Computed values

Crystal  Case  Method  Remark  Defect level (+2/+1) above E_V of silicon [eV]
B_Si + H near the SiO2/Si(001) interface (model 2)  at a depth of 0.6 Å in amorphous SiO2 from interface 1  HSE06  one site in one model; a metastable level; this method missed its lab check  0.01